crystal; symmetry; case; theory; remark; result
InGaZnO4 (R3m) with Sc on 11.1% of the Zn sites (1.4×10²¹ cm⁻³); -; crystal with Ga and Zn in separate layers, periodic array of neutral dopants, at the undoped r2SCAN lattice, no spin-orbit coupling; DFT (r2SCAN); not checked against measurements; "Fermi energy measured from the bottom of the conduction band for rigid filling of the undoped host bands with as many electrons 1.338 eV; N(EF) of the undoped host with rigid bands filled to the same electron concentration 2.1e+21 per eV per cm³"
C-type yttrium oxide; -; H–Ge complex (H_i–Ge_Y), charge +2, on the Y site with 6 O at 2.25 to 2.33 Å; DFT (r2SCAN); such values missed their lab check, which had only other elements; "initial-state shift in Y 3d core-electron binding energy (ΔCEBE) from its perfect-crystal value, for a single atom 2.4 Å from the defect center 0.72 eV; initial-state shift in Y 3d core-electron binding energy (ΔCEBE) from its perfect-crystal value, for a single atom 2.5 Å from the defect center 0.66 eV; initial-state shift in Y 3d core-electron binding energy (ΔCEBE) from its perfect-crystal value, for a single atom 2.6 Å from the defect center 0.84 eV; initial-state shift in Y 3d core-electron binding energy (ΔCEBE) from its perfect-crystal value, for a single atom 4.2 Å from the defect center 0.77 eV; initial-state shift in Y 3d core-electron binding energy (ΔCEBE) from its perfect-crystal value, for a single atom 4.6 Å from the defect center 0.44 eV; initial-state shift in Y 3d core-electron binding energy (ΔCEBE) from its perfect-crystal value, for a single atom 4.7 Å from the defect center 0.44 eV"
4H-silicon carbide; P63mc, No. 186; N–Ti complex (N_i–Ti_Si), 4H polytype, charge 0, Cs symmetry, local vibrational mode: the 2nd highest of 2, mostly of atoms other than the defect's N, in a phonon gap; DFT (r2SCAN); its lab check passed, but had no case like this; "vibrational frequency in the harmonic approximation 676 cm⁻¹; harmonic vibrational frequency with the defect's ¹⁴N replaced by ¹⁵N 674 cm⁻¹; harmonic wavenumber for ¹²C → ¹³C isotopic substitution at a site 1.34 Å from the N atom of the defect 662 cm⁻¹"
amorphous InGaZnO4 with 6.9 OH groups/nm²; -; C atom (bonded to 2 H, C and In) of intact adsorbed (3-dimethylaminopropyl)dimethylindium, coverage 0.86 per nm²; r2SCAN on r2SCAN+rVV10 geometries; "one small patch, and a learned potential made the glass; the surface is metastable, as it has a lower form; partly dissociated, with a bond stretched by over 18%; a bond of the surface opens"; "initial-state Bader charge of C (no core hole) -0.33 e; Bader atomic charge q(C) in the core-hole final state, hole charge counted -1.11 e; Bader electron gain ΔN of the adsorbate in response to core ionization (overestimates the transferred charge) 0.11"